Q: What does LDA give for the (110) surface of NbFe2In in Fm-3m (8.6 Å film)?
A: The net spin moment is 0.5 μB per atom.

Task: estimate the LDA result for a neutral Zn vacancy (site 2 of 3) in Zn6S5Te in C2 (36-atom cell, from the pure elements) (remark: doubtful: it includes the strain energy of another functional's geometry).
Answer: defect formation enthalpy ΔHf 3.8 eV

Task: estimate the optB86b-vdW result for Li_Mg (4-fold site) in Mg3BN3 in P4/mmm (on 1 of 24 sublattice sites).
Answer: computed energy gap between occupied and unoccupied states 0.000 eV

Task: estimate the AM05 result for a slab model of the (100) surface of Y2RhSi2 (approximately 13 Å thick, indexed in the unit cell of the ordered structure).
Answer: N(E) within ~0.2 eV of EF 0.682 states/eV per atom

Task: estimate the GGA-PBEsol result for the (110) surface of Ir4Co5 in I4/mmm (11.0 Å film).
Answer: net spin moment 0.8 μB per atom

Task: estimate the PBEsol+DMFT result for a slab model of the (10-11) surface of Mo2O3 (approximately 10 Å thick, with S on the outermost O sites).
Answer: computed band gap 0.0 eV

Q: What does HSE give for a (100) slab of LaRuFeP2 in I-4m2 (film thickness 7.8 Å) (remark: doubtful: it includes the strain energy of another functional's geometry)?
A: The surface energy is 1.8 J m-2.

Q: What does vdW-DF-cx give for a slab model of the (110) surface of Y5Te (approximately 13 Å thick, with La on the outermost Y sites)?
A: The vacuum work function is 2.2 eV.

Q: What does HSE give for a (010) slab of Al4PAsSb2 in Cm (film thickness 10.4 Å)?
A: The computed band gap is 1.3 eV.

Task: estimate the HSE result for V_Li^0 in NaLi2LaBi2 in C2/m (supercell of 24 atoms).
Answer: computed largest Eg near the Fermi energy 0.451 eV and computed energy gap between occupied and unoccupied states 0.000 eV

Q: What does HISS give for InSeO3F in P21/m?
A: The computed largest Eg near the Fermi energy is 5.474 eV and the computed energy gap between occupied and unoccupied states is 5.474 eV.

Q: What does SevenNet-0 (machine-learned potential) give for Fe5Ni in P-1?
A: The average volume per atom is 12 Å³ per atom.

Q: What does r²SCAN+rVV10 give for KFeCr2O8 in C2/m (remark: not the ground state)?
A: The maximum local spin moment is 3.974 μB.

Task: estimate the HSE result for the (100) surface of Ti5Pd in Cmmm (4.4 Å film).
Answer: N(E) within ~0.2 eV of EF 1.145 states/eV per atom

Task: estimate the mBEEF result for Mg3Ir2Cu in Cmmm.
Answer: computed band gap 0.0 eV

Task: estimate the PET-OMAD-S (machine-learned potential) result for InAl3AsSb3 in Cm.
Answer: Debye temperature (elastic) 257.6 K

Task: estimate the r²SCAN result for Pt4BiSb3Se4 in Cm.
Answer: mean interatomic distance between antimony and its 4 nearest neighbouring atoms 2.659 angstrom and mean interatomic distance between bismuth and its 4 nearest neighbouring atoms 2.756 angstrom

Q: What does r²SCAN give for Vac_Se^0 (next to 2 Ti and 1 V) in a sheet of HfTiVSe6 (supercell of 27 atoms) (remark: doubtful: the average over energy may be far from the value at the Fermi level itself, and can even change the other way)?
A: The N(E) within ~0.4 eV of EF is 0.243 states/eV per atom.

Q: What does r²SCAN give for V_Ru^0 (site 2 of 4) in Ru2Co3Ni in Pm (36-atom supercell, referenced to the pure elements)?
A: The defect formation enthalpy ΔHf is 1.7 eV.

Q: What does HSE give for Ga_Si in Ti4Si2CN in P-3m1 (on 1 of 8 sublattice sites)?
A: The N(E) within ~0.4 eV of EF is 0.322 states/eV per atom.

Task: estimate the HSE result for Ag_Fe (site 1 of 6) in Fe6CoNi3 in P4mm (with 16.7% silver) (remark: doubtful: the cells may differ in a second way, such as a distortion that only some of them made, so their differences needn't come from the stated change).
Answer: N(E) within ~0.4 eV of EF 0.393 states/eV per atom and spin polarization near the Fermi level -44.71 %

Q: What does LDA give for H_i^0 in La9ScSn2 in P4/mmm (24-atom supercell, referenced to the pure elements) (remark: doubtful: it includes the strain energy of another functional's geometry)?
A: The defect formation enthalpy ΔHf is -1.1 eV.

Q: What does GGA-PBEsol give for B_i^0 in MgAgSn in I4/mmm (supercell of 30 atoms)?
A: The N(E) within ~0.4 eV of EF is 0.366 states/eV per atom.

Task: estimate the v2-sregTM result for a (110) slab of CrRh in P4/mmm (film thickness 11.1 Å).
Answer: N(E) within ~0.2 eV of EF 1.279 states/eV per atom, spin polarization near the Fermi level 38.10 % and maximum local spin moment 3.436 μB